Simulation summary

RbTbSe2 (R-3m), gap: HSE06, wavelength: 354, period: 100, width: 30, height: 150 by Meep, on r2SCAN with the gap of HSE06 => wire-grid polarisation extinction ratio for 354 nm light 3.7 dB, transmission of the wire grid at 354 nm 90 %